With DFT-PBEsol, we obtain for cubic BaSrFeBiO₆ in No. 216 (remark: not the ground state) an a-axis lattice constant of 8.179 Å, a crystal density of 7.111 g cm⁻³, an average nearest-neighbour interatomic distance of 2.108 Å, a minimum first-shell coordination distance d_min of Sr of 2.897 Å and a distance from Sr to its farthest first-shell neighbor of 2.897 Å.
Calculations on cubic spinel zinc indate (under uniaxial strain of +1% in the [111] direction) with CHGNet 0.3.0 (machine-learned potential) yield a strain energy of 0.484 meV per atom and a uniaxial stress (tension positive) of 1.214 GPa.
With DFT-r2SCAN, we obtain for monoclinic Y₃Al₅N₈ in No. 8 (remark: doubtful: it includes the strain energy of another functional's geometry) a formation energy of -1.46 eV atom⁻¹.
Calculations on a nanosheet of tellurium monoiodide (biaxially strained in plane by +1.5%) with WC yield an E_vac − E_VBM of 5.43 eV.
With DFT-PBE, we obtain for orthorhombic FeCoB₂ in No. 38 a net magnetization of 0.20 μB/atom.
With DFT-PBE, we obtain for rhombohedral BaFe₂HfO₆ in No. 146 ((101̄0) in-plane biaxial strain of +1%) a net magnetization of 0.00 μB/atom.
With rigid-ion Morse (force field), we obtain for orthorhombic strontium stannate in No. 74 (under uniaxial strain of +1.6% in the [100] direction) a strain energy of 2.377 meV per atom and a uniaxial stress (tension positive) of 3.539 GPa.
With optB88-vdW, we obtain for monoclinic Hf₃Nb₃C₂N₄ in No. 12 (C2/m chemical order, 50% hetero-pairs) a N(E) within ~0.4 eV of E_F of 0.356 states/eV per atom.